trigonal Si3N4 (10-10) on rhombohedral Bi2Te3 (0001) by r²SCAN+rVV10 => W_sep 0.718 J m⁻², shortest distance across the interface 2.06 angstrom, interface dipole Δ -0.176 eV
γ′-Cu3Al (100) on tetragonal BaAu2O4 (110) by r²SCAN+rVV10 (remark: this method failed a lab check: work of separation) => W_sep 3.27 J m⁻²